Computed values

Pb4Sn2S3Se3 (Pmm2, no. 25), neutral sulfur monovacancy (site 1 of 3), 24-atom host supercell, chemical potentials taken from the elemental phases | MS1 | defect formation energy 2.0 eV